DFT results

rhombohedral ordered Sc0.5Al0.5N in R-3m
functional: DFT (PBE)
V/N: 10.0 Å³/atom

cubic Laves phase SrPt2
functional: r2SCAN meta-GGA
V/N: 20.0 Å³/atom